Computed values

1. a shorted capacitor of polar (Pca21) Hf0.5Zr0.5O2 (111) between Ru(0001) electrodes, 6 cation planes thick, ordered alloy, hcp Ru strained to fit the film, abrupt single-domain model, polarization counted from cubic fluorite, polarized from bottom to top, with one O vacancy in the outermost layer at the bottom interface, one per 45 Å², neutral cell, planes counted from the interface that the polarization points away from: r²SCAN+rVV10 (remark: not checked against measurements) average Bader charge of the cations in cation plane 1 2.50 e, average Bader charge of the cations in cation plane 2 2.67 e, average Bader charge of the cations in cation plane 3 2.67 e, average Bader charge of the cations in cation plane 4 2.67 e, average Bader charge of the cations in cation plane 5 2.67 e, average Bader charge of the cations in cation plane 6 2.52 e